Computed values

DFT (r2SCAN) predicts that Pt5Ni3 (Cmmm) has a volume of 13.8 Å³ per atom.
DFT (r2SCAN) predicts that Sc5NaN5 (P4/mmm) has a volume of 12.9 Å³ per atom.
DFT (PBEsol) gives CdHg4Te5 (P2_1) a volume of 38.5 Å³ per atom.
DFT (r2SCAN) gives Hf12Ba5N18 (P-31m) a volume of 14.5 Å³ per atom.
hybrid DFT (HSE06) gives TiAlAc2O5N (I4mm) a volume of 12.1 Å³ per atom.
r²SCAN+rVV10 gives BiNaS2 (Cmme) a volume of 23.3 Å³ per atom.
DFT (r2SCAN) predicts that Ti2NbMo2ReRu (Pnma) has a volume of 15.5 Å³ per atom.
r²SCAN+rVV10 gives PdHgO2 (P2_1/c) a volume of 14.2 Å³ per atom.